Calculated properties

Task: estimate the strained cells' levels (r²SCAN, without spin-orbit coupling) result for HgZnAs₄ [P4₁] (temperature: 600, bands: hse06, carriers: electrons, doping: 19).
Answer: conduction-band deformation potential 4.3 eV

Task: estimate the strained cells' levels (r²SCAN, without spin-orbit coupling) result for AgAs2 [Pca21].
Answer: conduction-band deformation potential 2.1 eV

Task: estimate the strained cells' levels (r²SCAN, without spin-orbit coupling) result for Ca₂Sn [Pnma] (temperature: 600, bands: hse06, carriers: electrons, doping: 19).
Answer: conduction-band deformation potential 2.3 eV

Q: What does strained cells' levels (r²SCAN, without spin-orbit coupling) give for MgHg₃As₁₆ [P1̄]?
A: The conduction-band deformation potential is 1.4 eV.